Task: estimate the hybrid DFT (HSE06) result for an interstitial B atom (B_i) in YAl3N4 [Cm, #8] (chemically ordered alloy) (remark: the guest may have taken a host atom's site).
Answer: distance from the B atom to its nearest neighbour, N (charge +3) 1.58 Å